DFT results

According to r2SCAN meta-GGA, NaZr₂Nb₂Ge₂O (#129) has a volume per atom of 18 Å³/atom.